First-principles data

* Li₂SnS₃ [Cc]: Boltzmann equation in r2SCAN share of the lattice thermal conductivity that is tunnelling between modes at 300 K by the Boltzmann equation in r2SCAN 2.19 %, ratio of the best direction's lattice thermal conductivity to the worst's at 300 K by the Boltzmann equation in r2SCAN 1.76, lattice thermal conductivity in its worst direction at 300 K by the Boltzmann equation in r2SCAN 4.58 W/(m K), mean width of the phonons, as a share of their frequency, at 300 K by the Boltzmann equation in r2SCAN 1.44 %, mean lattice thermal conductivity at 300 K by the Boltzmann equation in r2SCAN 5.88 W/(m K)
* Sc₅Pt₂ [Ibam]: r²SCAN volume 20 Å³ per atom